Crystal & Symmetry & System & Method & Remark & Work function [eV] \\
\hline
NiCu2Sn4 & C2/m & (010) surface, 4.1 Å film & r2SCAN+rVV10 & - & 4.6 \\
YIrGa (001) & Pnma & 3.8 Å thick layer & r2SCAN+SOC & - & 2.7 \\
La2In (010) & Pnma & 5.5 Å thick layer & r2SCAN+SOC & - & 2.9 \\
TaNbN2 & P-62m & (10-10) surface, 10.3 Å film & HSE06 & - & 4.5 \\
YZrPSe (11-20) & R3m & 3.8 Å thick layer & r2SCAN & - & 3.9 \\
NbAu2Zn3 & P4/mmm & (110) surface, 8.1 Å film & r2SCAN & - & 4.5 \\
Ca3Mg2Zn2 & - & film, in (100) orientation,, approximately 11 Å thick, indexed in the ordered unit cell, with Cd on the outermost Mg sites & PBEsol & - & 3.3 \\
MoVSeTe3 & C2/m & sheet, 4 layers & rev-vdW-DF2 & - & 5.1 \\
YZr3 (0001) & P6_3/mmc & 5.2 Å thick layer & vdW-DF2 & - & 2.8 \\
Zr4AuIn3 & P4/mmm & (110) surface, 11.0 Å film & HSE06 & - & 3.9 \\
La2Zn3Al6 & P-62m & (10-10) surface, 20.1 Å film & PBEsol & - & 3.8 \\
La2AsTe (11-20) & R-3m & 11.0 Å thick layer & PBEsol & - & 2.9 \\
Au5Cu (10-10) & P-62m & 17.0 Å thick layer & HSE06 & - & 4.9 \\
EuCuGa3 & I4mm & (100) surface, 6.3 Å film & HISS & not the ground state & 4.0 \\
CeRuSn (010) & C2/m & 9.5 Å thick layer & HSE06 & - & 3.9 \\
Ru2Rh3Pt4 (100) & C2/m & 10.9 Å thick layer & HSEsol & - & 5.2 \\
Sr4Au2N & I4/mmm & (100) surface, 10.1 Å film & PBEsol & - & 2.5 \\
BaPt2GeBi (010) & P2_1/m & 9.3 Å thick layer & HSE12 & - & 3.5 \\
InSe & - & film, in (001) orientation,, ~9 Å thick, outermost In replaced by Al & r2SCAN & - & 4.4 \\
InAlTe3 & R3m & ultrathin sheet, thickness 1 layer & optB88-vdW & doubtful & 5.4 \\
Fe5Pt3Pd2 (101) & P4/mmm & 10.6 Å thick layer & r2SCAN & - & 4.4 \\
YZnSn2 & - & film, in (100) orientation,, ~9 Å thick, outermost Sn replaced by Ge & SG4 & - & 3.8 \\
CaZnGa3 (100) & I4mm & 6.2 Å thick layer & PBEsol & - & 4.0 \\
AgCu5 & P4/mmm & (110) surface, 7.5 Å film & HSE06 & - & 4.3 \\